Calculated properties

compound; space group; measured; theory; maximum spin magnetic moment on a single atom [μ_B]
Os4MnC2P; I4/mcm; -; DFT (PBE); 2.120
MnS; P63/mmc; MnS (α, Fm-3m): ordered moment = 5 μB (for Mn, low temperature, neutron diffraction); r2SCAN meta-GGA; 4.231